Computed values

## amorphous InGaZnO_x (In/Ga/Zn molar ratio 3/2/1), Ga atom (bonded to 5 O; to 6 O without the defect; 2.82 Å from the defect) at an O vacancy with one H 2.3 Å away (charge -1; as H on metal; the missing O was bonded to 2 In and 2 Ga; the metals nearest to the vacant site are In at 1.8 Å, Ga at 2.2 Å, In at 2.4 Å, Ga at 2.4 Å and In at 2.8 Å)
DFT-r2SCAN results
remark: not checked against measurements; a learned potential made the glass; metals trap two of the electrons, and in HSE06 such forms are almost never as stable as charge +1; without the cell's charged background, about 0.2 eV higher per unit of positive charge; with the core hole its sign may differ
initial-state Ga 1s binding-energy shift (relative to its element's mean in the defect-free film): 0.35 eV
initial-state Ga 1s binding-energy shift (relative to the same atom without the defect): 0.62 eV